r2SCAN gives C on O's site in a stack of amorphous Al2O3 between TiN(001) electrodes (d = 2.1 Å from the electrode's outermost plane, interface 1, 3 Al + 1 Ti coordination, 8.6×10¹³ cm^-2) (remark: one site in one model) a number of Bader electrons that the electrode gains from the defect of -0.82, a length of the C atom's shortest bond, to Al of 1.86 Å and a Bader charge of the C atom of -2.49 e.

PBEsol gives interstitial O in a stack of amorphous HfO2 between TiN(111) electrodes with 5.2 more O per nm² (1.3 Å from the electrode's outer plane at interface 1, 8.6×10¹³ per cm²) (remark: one site in one model; the defect moves or rebonds away from this site) a number of Bader electrons that the electrode gains from the defect of -0.64 and a Bader charge of the O atom of -1.32 e.

LAK gives Cl on O's site in a stack of monoclinic HfO2(001) between Ti3AlC(001) electrodes (d = 2.2 Å from the electrode's outermost plane, interface 1, 2 Hf + 1 Ti coordination, 7.5×10¹³ cm^-2) (remark: one site in one model; the defect moves or rebonds away from this site) a number of Bader electrons that the electrode gains from the defect of 0.07 and a Bader charge of the Cl atom of -0.94 e.

HSE06 predicts that a V_O defect in the TiN(001)–m-ZrO2(010)–TiN(001) sandwich (d = 2.0 Å from the electrode's outermost plane, interface 2, 1 Ti + 2 Zr coordination, 9.2×10¹³ cm^-2) (remark: one site in one model) has a number of Bader electrons that the electrode gains from the defect of 0.56.

LAK predicts that C on O's site in a stack of amorphous HfO2 and amorphous SiO2 between TiN(001) electrodes with 1.7 more O per nm² (interface 1 (electrode/a-HfO2), 2.1 Å from the electrode's outer plane, site bound to 2 Hf + 1 Ti, 8.6×10¹³ /cm²) (remark: one site in one model) has a number of Bader electrons that the electrode gains from the defect of -0.62 and a Bader charge of the C atom of -1.71 e.

LAK gives an O vacancy in a stack of amorphous Al2O3 sandwiched between W(110) electrodes, with an excess of 6.2 O per nm² (amorphous Al2O3 region, 9.5 Å away from the last atomic plane of the electrode at interface 2, bonded to 3×Al, 8.8×10¹³ cm⁻²) (remark: one site in one model; unstable Bader basins) a number of Bader electrons that the electrode gains from the defect of 0.00.

HSE06 gives N on O's site in a stack of orthorhombic Hf0.5Zr0.5O2 between TiN(111) electrodes (1.1 Å from the electrode's outer plane at interface 1, at a site bonded to 3 Ti + 1 Zr, 6.3×10¹³ per cm²) (remark: one site in one model; run without spin) a number of Bader electrons that the electrode gains from the defect of -0.09 and a Bader charge of the N atom of -1.71 e.

PBEsol predicts that interstitial N in a stack of monoclinic HfO2(010) between W(110) electrodes with 5.6 more O per nm² (1.7 Å from the outermost electrode layer at interface 1, areal density 9.4×10¹³ cm⁻²) (remark: one site in one model; the defect moves or rebonds away from this site) has a number of Bader electrons that the electrode gains from the defect of -1.20 and a Bader charge of the N atom of -1.47 e.

r2SCAN predicts that an O vacancy in an Mo(110)/monoclinic HfO2(010)/Mo(110) stack (interface #1, 4.0 Å from the electrode's outermost atomic layer, in the monoclinic phase of HfO2, CN = 4 (Hf), 9.4×10¹³/cm²) (remark: one site in one model) has a number of Bader electrons that the electrode gains from the defect of -0.01 and a shortest distance across the vacancy, Hf-Hf of 3.29 Å.

PBEsol predicts that O interstitial in an Pt(111)-electroded amorphous Al2O3 stack (1.5 Å from the outermost electrode layer at interface 2, areal density 9.9×10¹³ cm⁻²) (remark: one site in one model) has a number of Bader electrons that the electrode gains from the defect of -0.98 and a Bader charge of the O atom of -1.11 e.

r2SCAN predicts that oxygen vacancy in Pt(111)/amorphous ZrO2/Pt(111) capacitor stack (d = 2.1 Å from the electrode's outermost plane, interface 1, 1 Pt + 3 Zr coordination, 9.9×10¹³ cm^-2) (remark: one site in one model) has a number of Bader electrons that the electrode gains from the defect of 0.90 and a shortest distance across the vacancy, Zr-Zr of 3.54 Å.

HSE06 gives Nb on Si's site in a stack of amorphous SiO2 between Ru(0001) electrodes with 1.1 more O per nm² (z = 2.5 Å from the electrode's outer plane, interface 1, 4 O coordination, 10.5×10¹³ cm⁻²) (remark: one site in one model; run without spin) a number of Bader electrons that the electrode gains from the defect of 0.39 and a Bader charge of the Nb atom of 2.63 e.

LAK predicts that O-site F in an o-phase Hf0.5Zr0.5O2 capacitor with W(001) top and bottom electrodes (d = 2.2 Å from the electrode's outermost plane, interface 2, 1 W + 2 Zr coordination, 7.5×10¹³ cm^-2) (remark: one site in one model) has a number of Bader electrons that the electrode gains from the defect of 0.27 and a Bader charge of the F atom of -0.82 e.

r2SCAN predicts that the O vacancy in TiN(001)/a-Ta2O5/TiN(001) (amorphous Ta2O5 region, 5.1 Å away from the last atomic plane of the electrode at interface 1, bonded to 3×Ta, 8.6×10¹³ cm⁻²) (remark: one site in one model) has a number of Bader electrons that the electrode gains from the defect of 0.69 and a shortest distance across the vacancy, Ta-Ta of 3.73 Å.

PBEsol predicts that interstitial H in a stack of amorphous Al2O3 between Mo(110) electrodes with 6.2 more O per nm² (1.1 Å from the electrode's outer plane at interface 1, 8.9×10¹³ per cm²) (remark: one site in one model) has a number of Bader electrons that the electrode gains from the defect of -0.38 and a Bader charge of the H atom of -0.43 e.

LAK predicts that Si on Hf's site in a stack of amorphous HfO2 between TaN(001) electrodes (d = 2.4 Å from the electrode's outermost plane, interface 1, 1 N + 6 O coordination, 8.0×10¹³ cm^-2) (remark: one site in one model) has a number of Bader electrons that the electrode gains from the defect of 1.39 and a Bader charge of the Si atom of 3.30 e.